* aqueous [Fe(C6H9N3O2)(OH)(H2O)3]²⁺, octahedral, sextet, ligand bound by 1 carboxyl O and 1 ring N, protonated at amine N and ring N; ligand, in any protonation state: L-histidinate: ωB97M-V/SMD//B3LYP-D4 with no outer waters Wiberg bond order from Fe to the ligand's carboxyl O 0.24, Wiberg bond order from Fe to the ligand's ring N 0.28, Wiberg bond order from Fe to hydroxide 0.65, lowest Wiberg bond order from Fe to water 0.18, highest Wiberg bond order from Fe to water 0.20